Simulation summary

Compound, Symmetry, Case, Functional, Remark, Result
Y6Ni6AlGa2, Immm, -, BEEF-vdW, -, DOS near E_F (about ±0.4 eV) 0.787 states/eV per atom
Ti3Se3S2Te, Cm, -, vdW-DF-cx, -, DOS near E_F (about ±0.4 eV) 0.384 states/eV per atom
KAs4O6Br, P6/mmm, "neutral native Br interstitial (Br_i), supercell of 36 atoms", DFT-PBEsol, -, M_tot per cell 1 μB; largest local spin magnetic moment μ_spin 0.373 μB
Fe4Pd2Pt3, Fmm2, -, MS1, -, calculated band-gap energy 0.00 eV
ScGeTaO6, P42nm, "Ca-on-Sc substitution (Ca_Sc), 1 of 4 replaced", DFT (r2SCAN), -, a-axis length 4.678 Å; c lattice constant 9.188 Å; avg. dopant–NN distance (6 neighbors) 2.236 Å; relative change in volume per atom 1.859 %
Co2GeO4, Fd-3m, "neutral Co on the Ge site (Co_Ge), supercell of 28 atoms", DFT (r2SCAN), "doubtful: the run may have ended in a false, metastable or unconverged electronic or spin state", DOS near E_F (about ±0.4 eV) 0.450 states/eV per atom; spin polarisation near the Fermi level -97.27 %
LaBiO2Te, I4mm, "(100) surface, 8.1 Å film", DFT (r2SCAN), -, specific surface energy 0.75 J m⁻²
Pt7Cu, Fm-3m, "Co-on-Cu substitution (Co_Cu), 1 of 4 replaced", hybrid DFT (HSE06), -, DOS near E_F (about ±0.4 eV) 0.696 states/eV per atom; spin polarisation near the Fermi level -14.85 %; M_tot per cell 11.97 μB; largest local spin magnetic moment μ_spin 2.550 μB
Mg2ZnS2Se, Cmc21, -, PET-MAD-S 1.6+D3(BJ) (machine-learned potential), -, bulk modulus K 62 GPa
InSb3STe5, Cm, "sheet, 2 layers", HISS, -, calculated band-gap energy 0.80 eV
ordered TiTa0.5Nb1.5(001) slab, P-1, t_film = 13.8 Å, r2SCAN+D3(BJ)-ATM, -, DOS near E_F (about ±0.2 eV) 1.427 states/eV per atom
ordered In0.8Al0.2P(100) slab, I-4m2, t_film = 6.1 Å, MGGAC, -, E_vac − E_VBM 5.77 eV
HfTiS3Se, P-1, -, r2SCAN+D3(BJ), -, a-axis length 3.558 Å; lattice parameter b 6.163 Å; c lattice constant 12.32 Å
Ta5Ga3, I4/mcm, "(100) surface, 10.2 Å film", DFT-PBEsol, -, calculated band-gap energy 0.00 eV
MgGa2Al2, I4/mmm, "neutral Mg on the Al site (Mg_Al), 45-atom cell, chemical potentials of the pure elements", AM05, doubtful: it includes the strain energy of another functional's geometry, defect formation energy -0.13 eV
ScHfRuCo(110) slab, P4mm, t_film = 8.9 Å, DFT (r2SCAN), -, total magnetic moment per atom 0.20 μB per atom
CaMgIn, Pnma, "neutral Ca on the Mg site (Ca_Mg), 24-atom cell, chemical potentials of the pure elements", DFT-PBEsol, -, defect formation energy 0.30 eV
HfBi3, Cmcm, -, PET-OMat-S (machine-learned potential), -, ΔH_f -0.02 eV per atom
Ti3Te4, C2/m, "(110) surface, 10.7 Å film", DFT (r2SCAN), -, DOS near E_F (about ±0.2 eV) 0.703 states/eV per atom
Zr6RuIn2, P-62m, -, DFT-PBEsol, -, cell volume per atom 21.2 A^3/atom
Cu2CdGeS2Te2, Fmm2, "As substituting for S, 1 in 8", DFT-PBEsol, -, calculated gap between the highest occupied and lowest unoccupied levels 0.000 eV
Ag9Zn2Al, P4/mmm, -, hybrid DFT (HSE06), -, DOS near E_F (about ±0.4 eV) 0.246 states/eV per atom
alpha-cristobalite BeF2, P41212, -, mBEEF, -, calculated maximum bandgap in the neighbourhood of the Fermi energy 9.091 eV; calculated gap between the highest occupied and lowest unoccupied levels 9.091 eV
Pd2Te3, R-3, "neutral N interstitial defect (N_i), supercell of 40 atoms", DFT (r2SCAN), -, DOS near E_F (about ±0.4 eV) 0.474 states/eV per atom